Simulation summary

Q: What does HSE06 give for TaNbMo12 in R-3 (+1.5% biaxial strain in the (0001) plane)?
A: The theoretical E_gap is 0.00 eV.